Simulation summary

diamond cubic elemental silicon (Fd-3m, cubic), complex of a Sn substitutional and the F interstitial, overall spin moment 0 μB when the defect charge is +1, 1 μB when it is 0, metastable arrangement when it is +1
functional: HSE06
remark: it has rearranged away from the named sites; one charge is never the lowest (negative U); the pair isn't bound at some charges; such energies were too low in their lab check
E_abs for electron photoemission to the conduction band from q = 0 (vertical): 0.29 eV
photon energy of vertical emission on hole capture at charge 0, if radiative: 0.85 eV

individual Pt atom on the (100) surface of Al
functional: r²SCAN+rVV10
remark: this method missed its lab check on barriers; the adatom is partly embedded, or the surface buckles under it
hopping diffusion barrier E_hop along the lowest-barrier direction: 2.283 eV

amorphous SiO2 with a surface fluorine density of 4.1 nm⁻², C atom (bonded to 3 H and N; one of 4 alike) of intact adsorbed Mo(NtBu)2(NMe2)2, adsorption density 0.69 nm⁻²
functional: HSE06 ΔSCF on r²SCAN+rVV10 geometries
remark: not checked against measurements; one small patch, and a learned potential made the glass; the surface is metastable, as it has a lower form
C 1s CLS relative to C bonded to 3 H and one N in free bis(tert-butylimido)bis(dimethylamido)molybdenum: 0.52 eV

diffusion of the W vacancy along the (112)[1-10] symmetric tilt grain boundary in C11b WSi2
functional: RPBE
remark: not checked against measurements
barrier height for diffusive migration along [1-10]: 3.51 eV

reaction Sc(Me-amd)3* → Sc(CH3NC(CH3)NCH2)(Me-amd)2* + H* on Al/Sc-terminated Al3Sc(111) precovered with 15.3 Al per nm², 2.03 nm² cell, Me-amd: N,N'-dimethylacetamidinate
functional: harmonic transition-state theory on RPBE//rev-vdW-DF2
remark: the surface itself rearranges; the layer rearranges into a higher form than its reference, and a lower one may exist; may be too fast, as any rise to the separated fragments isn't counted
200 °C forward rate constant, log10(k/s⁻¹): -6.0
300 °C forward rate constant, log10(k/s⁻¹): -2.8
400 °C forward rate constant, log10(k/s⁻¹): -0.5
log10 of the fraction of gas-phase collisions with the surface that lead to reaction at 300 °C: -23.2

gas-phase reaction of Ir(hfac)(CO) with CH4 to give IrH(hfac)(CH3)(CO), hfac: hexafluoroacetylacetonate
functional: ωB97M-V//ωB97X-D3(BJ)
Eckart-barrier tunneling enhancement factor at the highest saddle point at 100 °C: 1
Eckart-barrier tunneling enhancement factor at the highest saddle point at 200 °C: 1
Eckart-barrier tunneling enhancement factor at the highest saddle point at 300 °C: 1
Eckart-barrier tunneling enhancement factor at the highest saddle point at 400 °C: 1

amorphous In-Ga-Zn-O (In:Ga:Zn = 1:3:2), Ga atom (bonded to 4 O; 3.55 Å from the defect) (the lower in coupling of 2 such) at interstitial H (charge +1; as a hydroxyl; nearest metals Zn at 2.4 Å, In at 2.5 Å, Zn at 2.6 Å, Ga at 2.8 Å and Zn at 3.5 Å)
functional: HSE06 on r²SCAN geometries
remark: such values missed their lab check; a learned potential made the glass; the sign means little, as η is near 1
NQCC C_Q for Ga-71: 5.8 MHz

T-phase (P42/nmc) Hf0.5Zr0.5O2 (112) film with 8 layers of metal ions and vacuum on both sides, indices defined for lattice constants 3.6, 3.6, 5.2 Å, hafnium and zirconium occupying alternate planes, double-sided adsorption with 2 H2O per side in a 37 Å² cell
functional: r²SCAN on r²SCAN+rVV10 geometries
remark: not checked against measurements; it may have no barrier to the lower form; sensitive to the arrangement of H; only metastable
abs(E_vac(top face) − E_vac(bottom face)): 0.46 eV